DFT results

We ran r²SCAN with spin–orbit coupling on Cd1 K1 Li1 O2 (C2/m) and found that its valence-band spin splitting is 0.00 meV, its valence-band spin-splitting constant is 0.00 eV Å, its spin splitting of the conduction band is 0.00 meV and its coefficient α of the linear-in-k spin splitting in the conduction band is 0.00 eV Å.
When Re4Si7 (Cm) is calculated with r²SCAN with spin–orbit coupling, the valence-band spin splitting is 26 meV, the valence-band spin-splitting constant is 0.50 eV Å and the spin splitting of the conduction band is 51 meV.
We ran r²SCAN with spin–orbit coupling on Br3 Li1 Mg1 (C2/m) and found that its valence-band spin splitting is 0.00 meV, its valence-band spin-splitting constant is 0.00 eV Å, its spin splitting of the conduction band is 0.00 meV and its coefficient α of the linear-in-k spin splitting in the conduction band is 0.00 eV Å.
When Cl8 H2 I1 K1 (P-1) is calculated with r²SCAN with spin–orbit coupling, the valence-band spin splitting is 0.00 meV, the valence-band spin-splitting constant is 0.00 eV Å, the spin splitting of the conduction band is 0.00 meV and the coefficient α of the linear-in-k spin splitting in the conduction band is 0.00 eV Å.
When C15H14ClN5O4 (C2/c) is calculated with r²SCAN with spin–orbit coupling, the valence-band spin splitting is 0.00 meV, the valence-band spin-splitting constant is 0.00 eV Å, the spin splitting of the conduction band is 0.00 meV and the coefficient α of the linear-in-k spin splitting in the conduction band is 0.00 eV Å.
We ran r²SCAN with spin–orbit coupling on C1 I2 Lu2 (P-3m1) and found that its valence-band spin splitting is 0.00 meV, its valence-band spin-splitting constant is 0.00 eV Å, its spin splitting of the conduction band is 0.00 meV and its coefficient α of the linear-in-k spin splitting in the conduction band is 0.00 eV Å.
We ran r²SCAN with spin–orbit coupling on Ba1 Br8 Ce1 Na2 (P2/m) and found that its valence-band spin splitting is 0.00 meV, its valence-band spin-splitting constant is 0.00 eV Å, its spin splitting of the conduction band is 0.00 meV and its coefficient α of the linear-in-k spin splitting in the conduction band is 0.00 eV Å.
When MgCl2·10H2O (C2/m) is calculated with r²SCAN with spin–orbit coupling, the valence-band spin splitting is 0.00 meV, the valence-band spin-splitting constant is 0.00 eV Å, the spin splitting of the conduction band is 0.00 meV and the coefficient α of the linear-in-k spin splitting in the conduction band is 0.00 eV Å.